crystal & symmetry & system & functional & result \\
\hline
ordered Mg$_{0.25}$Zn$_{0.75}$O & P3m1 & - & DFT (LDA) & formation energy per atom -2.04 eV/atom \\
YMnAl & - & (100)-oriented film, film thickness ~10 Å, plane indexed on the ordered lattice & DFT-PBE & electron work function 3.67 eV \\